Calculated properties

Compound  Case  Functional  Remark  Gibbs energy of the product complex relative to the separated reactants (25 °C) [kJ/mol]
aqueous etching of the Hf–O linkage of the cluster Hf(OH)<sub>3</sub>-OTi(OH)<sub>3</sub>, a model of doped or mixed HfO<sub>2</sub>, by HCl  3 extra explicit H2O, [preassociated etchant] = 1 M, via initial coordination of the entering group to the metal  r2SCAN-D4/SMD//B3LYP-D4  this method missed its lab check; includes the metal's uptake of water; the metal may hold too few waters; forms with a further bridge, which can be much lower, were left out  -56.0
wet-etch step in which H<sub>3</sub>PO<sub>4</sub> in water breaks the Ge-O bond of Ge(OH)<sub>3</sub>-OSiH<sub>3</sub> (cluster model of the oxide formed on SiGe)  extra explicit waters: 6, etchant: 1 M, mechanism: associative  r2SCAN-D4/SMD//B3LYP-D4  this method missed its lab check  21.9
water-induced In–Sb bond scission in aqueous InCl<sub>2</sub>(H<sub>2</sub>O)-SbH<sub>2</sub> (a molecular model of InSb)  +3 explicit H2O, pure H2O, hydrolysis  LC-ωPBE-D3(BJ)/SMD//B3LYP-D4  this method missed its lab check; includes the metal's uptake of water; the metal may hold too few waters  52.8
aqueous Ti(OH)<sub>3</sub>-OTi(OH)<sub>3</sub> + HF<sub>2</sub>⁻ reaction (Ti–O cleavage, TiO<sub>2</sub> cluster model)  1 further explicit water, [etchant] = 1 M, path with the metal binding the incoming group first  ωB97M-V/SMD//B3LYP-D4  this method missed its lab check; includes the metal's uptake of water; the metal may hold too few waters; with so few waters the separated reactants lie too high, so the etchant seems too reactive; forms with a further bridge, which can be much lower, were left out  -31.6
aqueous InCl<sub>2</sub>(H<sub>2</sub>O)-PH<sub>2</sub> + OH⁻ reaction (In–P cleavage, InP cluster model)  microsolvated by 3 additional H2O, c(etchant) = 1 mol/L, bond hydrolysis  r2SCAN-D4/SMD//B3LYP-D4  this method missed its lab check; includes the metal's uptake of water; the metal may hold too few waters  -19.1
HF-induced splitting of SiF<sub>3</sub>-OSiH<sub>3</sub> (SiO<sub>2</sub> model cluster) at its Si–O bond under aqueous conditions  extra explicit waters: 2, etchant: 1 M, mechanism: associative  r2SCAN-D4/SMD//B3LYP-D4  this method missed its lab check  9.4
the aqueous cleavage of the Al-N bond of AlF2(H2O)-NHAl(OH)2(H2O) (a cluster model of AlN) by HF2⁻  3 further explicit waters, etchant at 1 mol/L, a path on which the metal first binds the new group  r2SCAN-D4/SMD//B3LYP-D4  this method missed its lab check; includes the metal's uptake of water; the metal may hold too few waters; forms with a further bridge, which can be much lower, were left out  -107.1
aqueous scission of the gallium–oxygen bond in Ga(OH)F(H<sub>2</sub>O)-OGa(OH)<sub>2</sub>(H<sub>2</sub>O) (a molecular model for Ga<sub>2</sub>O<sub>3</sub>) by HF in the presence of H<sub>3</sub>O⁺  3 extra explicit H2O, [preassociated etchant] = 1 M, via initial coordination of the entering group to the metal  ωB97M-V/SMD//B3LYP-D4  this method missed its lab check; includes the metal's uptake of water; the metal may hold too few waters; forms with a further bridge, which can be much lower, were left out  -64.2
the aqueous cleavage of the Si-O bond of SiF-O at a corner of the prism Si6O9, on the edge between its two triangles, whose other corners bear H (a cluster model of SiO2) by water (helped by H3PO4)  3 further explicit waters, etchant at 1 mol/L, associative path  LC-ωPBE-D3(BJ)/SMD//B3LYP-D4  this method missed its lab check  18.3
aqueous scission of the gallium–oxygen bond in GaF<sub>2</sub>(H<sub>2</sub>O)-OGa(OH)<sub>2</sub>(H<sub>2</sub>O) (a molecular model for Ga<sub>2</sub>O<sub>3</sub>) by HF in the presence of H<sub>3</sub>O⁺  3 extra explicit H2O, [preassociated etchant] = 1 M, via initial coordination of the entering group to the metal  ωB97M-V/SMD//B3LYP-D4  this method missed its lab check; includes the metal's uptake of water; the metal may hold too few waters; forms with a further bridge, which can be much lower, were left out  -68.0